Computed values

wurtzite CdO (space group P63mc), neutral missing Cd atom (VCd), (0001) biaxial strain ε = -1%, 36-atom cell, Cd-rich limit by SevenNet-l3i5 (machine-learned potential) => formation energy 3.94 eV
cubic BaTiO3, neutral missing Ba atom (VBa), 40-atom cell, μi = μi(pure element) by MACE-MPA-0+D3(BJ) (machine-learned potential) => formation energy 8.43 eV
KO3Br (space group R3m), neutral O vacancy, 45-atom cell, from the pure elements by vdW-DF-cx (remark: doubtful: it includes the strain energy of another functional's geometry) => formation energy 0.81 eV
cubic ordered Zr0.25Ti0.75N (space group Pm-3m), neutral Ti on the Zr site (TiZr), 32-atom cell, μi = μi(pure element) by DFT (PBEsol) => formation energy -0.48 eV
trigonal BaCd2Sb2 (space group P-3m1), neutral missing Sb atom (VSb), 30-atom cell, μi = μi(pure element) by PET-OMat-S (machine-learned potential) => formation energy 1.65 eV
tetragonal CuInGeSe4 (space group I-4), neutral Cu on the In site (CuIn), 35-atom cell, μi = μi(pure element) by DFT (PBE) (remark: doubtful: it includes the strain energy of another functional's geometry) => formation energy 1.49 eV
monoclinic GeSi2O6 (space group C2), neutral missing Ge atom (VGe), 36-atom cell, μi = μi(pure element) by DFT (PBE) => formation energy 12.39 eV
cubic Laves phase ZrMo2, neutral missing Zr atom (VZr), 24-atom supercell, Zr-rich conditions by DFT (r2SCAN) => formation energy 5.75 eV
Ni3Al4 (space group P-1), neutral Al vacancy (site 1 of 2), 35-atom cell, Al-rich by DFT (r2SCAN) (remark: doubtful: it includes the strain energy of another functional's geometry) => formation energy 2.58 eV
rhombohedral ordered SnS1.25Se0.75 (space group R3m), neutral Se on the S site (SeS) (site 1 of 3), 24-atom cell, μi = μi(pure element) by DFT (r2SCAN) => formation energy 0.14 eV
monoclinic HfTa2NbC4 (space group C2/m), neutral Hf on the Ta site (HfTa), 32-atom cell, μi = μi(pure element) by r2SCAN+SOC (remark: doubtful: it includes the strain energy of another functional's geometry) => formation energy -0.80 eV
rhombohedral Mg7SeTe6 (space group R-3m), neutral missing Te atom (VTe) (site 2 of 3), 42-atom cell, μi = μi(pure element) by PET-OMat-S (machine-learned potential) => formation energy 2.74 eV
rhombohedral ordered Sn0.1Ge0.6Si0.3 (space group R3m), neutral missing Ge atom (VGe) (site 4 of 6), 30-atom cell, μi = μi(pure element) by DFT (r2SCAN) => formation energy 3.08 eV
rhombohedral CdAl4 (space group R-3m), neutral missing Cd atom (VCd), 35-atom supercell, Cd-rich conditions by DFT (PBEsol) => formation energy 0.05 eV
monoclinic AuAlC2N4 (space group C2/m), neutral Al self-interstitial (Al_i), 24-atom cell, μi = μi(pure element) by DFT (PBE) => formation energy 1.88 eV
WSSe, neutral missing W atom (VW) in a sheet, 36-atom cell, μi = μi(pure element) by rev-vdW-DF2 (remark: doubtful: it includes the strain energy of another functional's geometry) => formation energy 5.74 eV
monoclinic HfO2 (space group P21/c), neutral O self-interstitial (O_i), 24-atom supercell, O-rich conditions by MACE-MPA-0 (machine-learned potential) => formation energy 1.82 eV
Ga4AlAs5 (space group Cm), neutral As interstitial, 30-atom cell, from the pure elements by DFT (PBE) (remark: doubtful) => formation energy 3.07 eV
Hf2CS (space group R-3m), neutral Hf-on-S antisite, 28-atom cell, from the pure elements by DFT (LDA) (remark: doubtful: it includes the strain energy of another functional's geometry) => formation energy 7.77 eV
monoclinic Li4Nb3Mn3Te2O16 (space group Cm), neutral missing O atom (VO) (site 2 of 12), 28-atom cell, μi = μi(pure element) by DFT (r2SCAN) (remark: not the ground state) => formation energy 3.83 eV
trigonal Cd2Zn2S3Se (space group P3m1), neutral Cd self-interstitial (Cd_i), 32-atom cell, μi = μi(pure element) by vdW-DF-cx (remark: doubtful: it includes the strain energy of another functional's geometry) => formation energy 2.31 eV
HfTa3C4 (space group R-3m), neutral H interstitial, under +3% of biaxial strain in the (111) plane, 32-atom cell, from the pure elements by MACE-MPA-0 (machine-learned potential) => formation energy 1.14 eV
Mg4CdZnAs4 (space group P1), neutral Zn-on-As antisite (next to 1 Cd and 6 Mg), 30-atom cell, from the pure elements by PET-OMAD-S (machine-learned potential) => formation energy 2.38 eV
zircon-type lutetium phosphate (space group I4₁/amd, no. 141), neutral phosphorus antisite on the lutetium site, 36-atom simulation cell, with respect to the elemental phases by MACE-MPA-0 (machine-learned potential) => formation energy 9.31 eV
trigonal WMoS2Te2 (space group P3m1), neutral W on the Mo site (WMo) (next to 6 S), 36-atom cell, μi = μi(pure element) by DFT (PBEsol) (remark: doubtful: it includes the strain energy of another functional's geometry) => formation energy 0.13 eV
trigonal ordered GaSe0.75S0.25 (space group P3m1), neutral Ga on the S site (GaS), 32-atom cell, μi = μi(pure element) by PBE+D3(BJ) => formation energy 3.19 eV
cubic ZrSiO4 (space group F-43m), neutral missing O atom (VO), 24-atom cell, μi = μi(pure element) by DFT (PBE) => formation energy 5.85 eV
hexagonal NbMo2TaS8 (space group P-6m2), neutral H interstitial defect (H_i), 36-atom cell, μi = μi(pure element) by PBE+D3(BJ) => formation energy -0.50 eV
RuIr3O8 (space group Cmmm), neutral Ir vacancy (site 2 of 2), 24-atom cell, from the pure elements by DFT (PBE) => formation energy 2.44 eV
orthorhombic Ta3TiSi8 (space group C222), neutral missing Ta atom (VTa) (10-fold site), 24-atom cell, μi = μi(pure element) by DFT (PBEsol) => formation energy 3.18 eV
tetragonal RuCuAl4 (space group I422), neutral Ru on the Cu site (RuCu), 24-atom cell, μi = μi(pure element) by vdW-DF-cx (remark: doubtful: it includes the strain energy of another functional's geometry) => formation energy 0.01 eV
Hf3Zr2N5 (space group C2/m), neutral Hf vacancy (site 2 of 2), 30-atom cell, from the pure elements by DFT (PBEsol) (remark: doubtful) => formation energy 2.95 eV